Computed values

formula & space group & case & theory & remark & result \\
\hline
orthorhombic CsPbBr$_{3}$ & - & +1.6% uniaxial strain along [001] & r²SCAN & - & lowest ω$_{opt}$(Γ) (< 0 if imaginary) 18.51 cm⁻¹; orientationally averaged electronic relative permittivity ε$_{r}$,∞ 3.612; long-wavelength refractive index n$_{∞}$ averaged over polarisation directions 1.901 \\
AgAuIn2 & Amm2 & on the lattice of AgZnIn2 & r²SCAN & doubtful & average electron speed at the Fermi level 11.81 10⁵ m/s \\